Calculated properties

| compound | space group | case | theory | remark | result |
|---|---|---|---|---|---|
| trigonal Al2YSc3N6 | P-3m1 | - | r²SCAN | - | volume 10.9 Å^3/atom |
| trigonal NiTeSe | P3m1 | - | GGA-PBEsol | - | volume 19.4 Å^3/atom |
| Na2Sc2S3Te | C2 | - | GGA-PBEsol | - | lowest zone-center optical phonon frequency (negative if imaginary) 65.54 1/cm; ⟨ε_∞⟩ 5.437; static refractive index n(0) averaged over directions 2.332 |
| orthorhombic HgCa2SSe2 | Cmc2_1 | - | PET-MAD-S 1.6 (machine-learned potential) | - | lowest zone-center optical phonon frequency (negative if imaginary) 33.53 1/cm |
| tetragonal GaFrO2 | I-42d | -3.6% (001) biaxial strain | r2SCAN+D3(BJ)-ATM | without LO-TO splitting | maximum zone-center phonon frequency (no LO-TO splitting) 854 1/cm |
| kesterite ZnCu2GeS4 | - | - | PET-OMAD-S+D3(BJ) (machine-learned potential) | without LO-TO splitting | maximum zone-center phonon frequency (no LO-TO splitting) 377 1/cm |
| cubic AuCs2Cl | Fm-3m | - | r²SCAN | - | calculated bandgap 3.61 eV |
| trigonal ordered PdSe0.75S1.25 | P3m1 | - | mBEEF | doubtful: it includes the strain energy of another functional's geometry | formation enthalpy -0.19 eV/atom |
| orthorhombic ordered Sn0.1Ge0.3Si0.6 | Imm2 | +1.5% (100) biaxial strain | r²SCAN | - | lowest zone-center optical phonon frequency (negative if imaginary) 60.49 1/cm |
| hexagonal NiCN2 | P-6m2 | - | optPBE-vdW | - | net magnetic moment μ 0.00 μB per atom |
| ScZr3C | Pm-3m | - | GGA-PBEsol | without LO-TO splitting | maximum zone-center phonon frequency (no LO-TO splitting) 524 1/cm |
| orthorhombic AlB2P2As | Imm2 | - | r²SCAN | - | calculated minimum direct band gap 0.576 eV |